Relaxed structures from a DFT study of Al on Ga's site next to interstitial N in GaN (P63mc)

They can include metastable forms, forms that only their symmetry keeps from distorting, and reference structures, such as a clean host or a free molecule. Many lattices were held, and may come from another functional. Learned potentials proposed many of the starting structures, and made any amorphous part.

A supercell with the defect (1 Al, 77 Ga and 79 N atoms, charge +3), relaxed in r2SCAN:
157
Lattice="11.1438 -2.7574 5.1846 -1.592 -8.2721 10.3692 6.3679 -5.5148 -10.3692" pbc="T T T"
N 7.963 -6.448 -8.427
Ga 6.362 -7.356 -7.764
N 9.548 -7.352 -5.833
N 12.735 -7.354 -5.827
N 6.367 -7.343 -5.823
N 4.761 -4.605 -5.778
Ga 6.387 -9.19 -5.206
Ga 11.142 -6.433 -5.193
Ga 4.775 -6.474 -5.138
Ga 7.96 -6.472 -5.14
N 6.403 -9.165 -3.255
N 9.556 -9.187 -3.237
N 12.735 -9.192 -3.237
N 15.908 -9.205 -3.247
N 4.775 -6.44 -3.211
N 7.96 -6.428 -3.214
N 11.119 -6.426 -3.245
N 3.184 -3.683 -3.212
N 6.367 -3.678 -3.245
Ga 4.78 -9.985 -2.696
Ga 14.289 -10.164 -2.601
Ga 7.976 -10.104 -2.596
Ga 11.138 -10.112 -2.594
Ga 9.543 -7.358 -2.584
Ga 12.663 -7.359 -2.598
Ga 6.375 -7.338 -2.575
Ga 4.779 -4.597 -2.586
Ga 7.957 -4.589 -2.586
Ga 15.55 -7.561 -2.424
Al 4.776 -11.948 -0.866
N 6.383 -12.874 -0.714
N 4.776 -10.094 -0.715
N 14.329 -10.102 -0.651
N 7.957 -10.114 -0.639
N 11.143 -10.106 -0.643
N 3.18 -7.353 -0.632
N 6.366 -7.359 -0.63
N 9.55 -7.357 -0.638
N 12.738 -7.349 -0.648
N 4.779 -4.598 -0.64
N 7.952 -4.599 -0.643
N 11.144 -4.607 -0.644
N 3.182 -1.837 -0.63
Ga 7.962 -11.948 -0.025
Ga 11.145 -11.939 -0.005
Ga 14.31 -11.943 -0.019
Ga 6.368 -9.197 -0.025
Ga 9.553 -9.191 0.003
Ga 12.729 -9.187 0.001
Ga 4.775 -6.433 -0.003
Ga 7.961 -6.436 -0.004
Ga 11.136 -6.441 0.005
Ga 14.293 -6.416 0.045
Ga 3.187 -3.685 -0.01
Ga 6.367 -3.681 0.003
Ga 9.548 -3.7 -0.02
Ga 1.591 -0.916 -0.026
N 4.777 -11.948 1.054
N 7.979 -11.945 1.944
N 11.161 -11.936 1.948
N 14.303 -11.919 1.931
N 3.172 -9.181 1.942
N 6.38 -9.186 1.944
N 7.976 -6.433 1.947
N 3.186 -3.7 1.941
N 9.549 -3.712 1.931
N 9.541 -14.703 1.956
N 9.544 -9.197 1.956
N 12.728 -9.181 1.951
N 1.564 -6.426 1.955
N 4.777 -6.444 1.952
N 11.145 -6.438 1.954
N 6.367 -3.681 1.954
N 4.773 -11.956 2.192
Ga 9.618 -12.868 2.594
Ga 12.737 -12.86 2.59
Ga 7.973 -10.105 2.615
Ga 11.143 -10.101 2.597
Ga 14.308 -10.086 2.601
Ga 9.561 -7.357 2.597
Ga 12.728 -7.352 2.605
Ga 3.151 -7.297 2.583
Ga 6.398 -7.305 2.591
Ga 1.582 -4.587 2.584
Ga 4.779 -4.604 2.59
Ga 7.951 -4.606 2.591
Ga 11.143 -4.609 2.59
Ga 3.212 -1.897 2.586
Ga 6.35 -1.848 2.59
Ga 6.733 -13.076 2.765
Ga 4.776 -9.693 2.766
N 14.313 -15.632 4.469
N 9.555 -12.862 4.546
N 12.742 -12.871 4.547
N 1.6 -10.116 4.548
N 11.142 -10.113 4.549
N 3.192 -7.36 4.532
N 6.374 -7.36 4.543
N 9.558 -7.354 4.549
N 1.601 -4.59 4.532
N 4.778 -4.6 4.539
N 7.961 -4.597 4.544
N 11.144 -4.589 4.548
N 6.392 -12.875 4.597
N 4.779 -10.091 4.597
N 7.963 -10.11 4.559
N 12.733 -7.351 4.553
Ga 12.733 -14.708 5.155
Ga 4.779 -11.951 5.193
Ga 8 -11.923 5.239
Ga 11.153 -11.943 5.194
Ga 14.33 -11.949 5.159
Ga 3.149 -9.173 5.229
Ga 6.409 -9.174 5.238
Ga 9.563 -9.186 5.197
Ga 12.727 -9.188 5.184
Ga 1.61 -6.42 5.162
Ga 4.783 -6.434 5.183
Ga 7.972 -6.437 5.182
Ga 11.144 -6.434 5.189
Ga 3.193 -3.681 5.182
Ga 6.365 -3.682 5.176
Ga 9.549 -3.677 5.154
N 12.712 -14.703 7.123
N 11.149 -11.95 7.149
N 7.963 -6.459 7.137
N 1.632 -6.42 7.112
N 4.786 -6.433 7.131
N 11.134 -6.421 7.146
N 7.963 -11.937 7.169
N 3.181 -9.19 7.157
N 6.373 -9.199 7.168
N 9.551 -9.193 7.153
Ga 0.108 -7.413 7.673
Ga 9.551 -12.871 7.78
Ga 12.726 -12.865 7.792
Ga 1.602 -10.126 7.795
Ga 4.773 -10.117 7.784
Ga 7.971 -10.101 7.814
Ga 11.13 -10.111 7.795
Ga 6.363 -7.357 7.78
Ga 9.555 -7.362 7.793
Ga 3.21 -7.349 7.784
N 4.768 -10.117 9.729
N 3.185 -7.351 9.734
N 6.361 -7.349 9.724
N 7.967 -10.106 9.778
N 11.14 -10.107 9.767
N 9.553 -7.359 9.765
Ga 6.346 -9.184 10.35
Ga 11.136 -11.966 10.351
Ga 3.184 -9.192 10.369
Ga 9.553 -9.191 10.405
N 11.151 -11.988 12.302
N 6.33 -9.175 12.301
N 9.555 -9.189 12.495
Ga 7.857 -10.168 12.855
